Calculated properties

| compound | symmetry | method | result |
|---|---|---|---|
| AuK₄O₄ | #87 | r2SCAN | total magnetic moment per atom 0.1 μ_B/atom |
| Ag₂LaBa | #31 | r2SCAN | Fermi-level DOS projected onto Ba 5d orbitals (per eV per Ba atom) 0.98; Fermi-level DOS projected onto La 5d orbitals (per eV per La atom) 1.60; Fermi-level DOS projected onto La 4f orbitals (per eV per La atom) 0.14; Fermi-level DOS projected onto Ag 4d orbitals (per eV per Ag atom) 0.038 |
| Ti4Mo | I4/m | r2SCAN | average Bader charge of Ti 0.51 e; average Bader charge of Mo -2.03 e |
| SnK₂Te₃O₁₂ | #166 | r2SCAN | conduction-band density-of-states effective mass 0.32 m0; effective density of states at the conduction band edge at 300 K 4.5e+18 per cm³; energy separation to the next conduction band 4.08 eV; mh 3.6 m0; density of states effective mass of holes 9.9 m0; VB effective density of states at 300 K 7.9e+20 per cm³ |